{"formula": "Pd12Ag3Cu", "sg": "P4/mmm, #123", "case": "neutral Ag vacancy defect (site 1 of 2), 32-atom cell, from the pure elements", "xc": "DFT (r2SCAN)", "formation energy E_f [eV]": 1.52}
{"formula": "Hf6PtIn2", "sg": "P-62m, #189", "case": "neutral Pt antisite on the In site, 27-atom cell", "xc": "DFT (PBEsol)", "density of states within about 0.4 eV of the Fermi energy [states/eV per atom]": 0.955}
{"formula": "Fe3Co4Al", "sg": "P4/mmm, #123", "case": "Zn replacing Co, 1 in 16", "xc": "DFT (PBEsol)", "substitution energy [eV]": 0.73}
{"formula": "In4Se3S", "sg": "Pm", "case": "sheet, 1 layer", "xc": "HSE06+D3", "remark": "doubtful", "E_vac − E_CBM [eV]": 4.16}
{"formula": "Pb4Se3Te", "sg": "P4/mmm, #123", "case": "Bi replacing Te, 1 in 4", "xc": "hybrid DFT (HSE06)", "remark": "doubtful", "net spin magnetisation per cell [μB]": 0.000, "largest local magnetic moment (spin contribution) [μB]": 0.000}
{"formula": "Rh2NiAl", "sg": "Fm-3m, #225", "case": "(110) facet, 10.4 Å film", "xc": "DFT (LDA)", "remark": "doubtful: it includes the strain energy of another functional's geometry", "E_surf [J m⁻²]": 2.36}
{"formula": "ScZr4N4", "sg": "I4/m, #87", "xc": "DFT (r2SCAN)", "density of states within about 0.4 eV of the Fermi energy [states/eV per atom]": 0.357}
{"formula": "Sr2Pd2In3", "sg": "C2/m, #12", "case": "Cd replacing In (4-fold site), 1 in 12", "xc": "DFT (r2SCAN)", "substitution energy [eV]": 0.37}
{"formula": "ULa2O6", "sg": "P-3m1, #164", "xc": "BLYP", "calculated energy gap [eV]": 1.61}
{"formula": "TaPd2", "sg": "Immm, #71", "case": "Fe replacing Pd, 1 in 18", "xc": "DFT (r2SCAN)", "substitution energy [eV]": 1.33}
{"formula": "LiAuH2", "sg": "R-3m, #166", "case": "(11-20) facet, 4.7 Å film", "xc": "DFT (r2SCAN)", "ionisation energy [eV]": 5.17}
{"formula": "AgCd2GaS4", "sg": "Pmn21, #31", "case": "Bi replacing S (site 3 of 3), 1 in 16", "xc": "vdW-DF-cx", "net spin magnetisation per cell [μB]": 1}
{"formula": "Zr6GaBi", "sg": "Pm-3", "case": "Y substituting for Zr, 1 in 24", "xc": "hybrid DFT (HSE06)", "substitution energy [eV]": 0.27}
{"formula": "La4In3", "sg": "R-3, #148", "case": "(10-10) facet, 8.4 Å film", "xc": "HSEsol", "remark": "doubtful: it includes the strain energy of another functional's geometry", "E_surf [J m⁻²]": 0.89}
{"formula": "WMo3Se2Te6", "sg": "Cm, #8", "case": "neutral Mo antisite on the Te site (site 5 of 6), 24-atom cell", "xc": "r2SCAN+rVV10", "average displacement of first-nearest-neighbor atoms away from the defect site [Å]": -0.167, "maximum atomic displacement in the host lattice [Å]": 0.195}
{"formula": "Mn3FeAu8Zn4", "sg": "Pm-3m", "xc": "DFT (PBEsol)", "net spin moment [Bohr magnetons per atom]": 0.91}